{"compound": "KNiBr3", "space_group": "I4/mcm, No. 140", "method": "r2SCAN+rVV10 fit to orders", "spin-wave bandwidth (total-energy mapping method) [meV]": 199, "Curie-Weiss temperature from energy mapping [K]": -878, "spin-wave velocity v_sw from exchange constants fitted to different magnetic orders [km s⁻¹]": 98.9}
{"compound": "KNdSiS4", "space_group": "P21", "method": "HSE06", "remark": "4f levels left out", "computed smallest direct gap [eV]": 3.71}
{"compound": "Rb2CuFeCl6", "space_group": "I4/mmm, No. 139", "method": "HSE06", "net magnetic moment μ [Bohr magnetons per atom]": 0.00}
{"compound": "zinc blende beryllium sulphide", "space_group": "F-43m, No. 216", "experimental value": "cohesive energy 200.8 kcal/mol (zincblende)", "method": "AFQMC on cohesion (with the RPA's size correction)", "AFQMC cohesive energy [eV atom⁻¹]": 4.59, "relative correlation contribution to the cohesive energy [%]": 27}
{"compound": "Pt2Al", "space_group": "Fm-3m, No. 225", "method": "PBE", "ρ_calc [g/cm3]": 14.03, "formation energy ΔE_cp relative to the most competing phases [meV per atom]": 59, "atomization energy per atom [eV atom⁻¹]": 5.63, "Fermi-level density of states [per eV per atom]": 0.34}
{"compound": "LaRh2P2", "space_group": "I4/mmm, No. 139", "method": "PBE", "net magnetic moment μ [Bohr magnetons per atom]": 0.00}
{"compound": "V5W7Os4", "space_group": "P2, No. 3", "method": "PBE", "net magnetic moment μ [Bohr magnetons per atom]": 0.00}
{"compound": "Ba3FeO5", "space_group": "I4/mcm", "method": "PBE", "cell volume per atom [Å³/atom]": 17.6}
{"compound": "Ca3AlP3", "space_group": "Pnma, No. 62", "method": "r2SCAN+rVV10", "net magnetic moment μ [Bohr magnetons per atom]": 0.00}
{"compound": "CoCr2Se4", "space_group": "C2/m", "method": "r²SCAN", "cell volume per atom [Å³/atom]": 19.0}
{"compound": "(H3PO)(PI3)", "space_group": "P1, No. 1", "method": "vdW-DF2", "net magnetic moment μ [Bohr magnetons per atom]": 0.00}
{"compound": "CaMg2Sb2", "space_group": "P-3m1", "method": "r2SCANh", "net magnetic moment μ [Bohr magnetons per atom]": 0.00}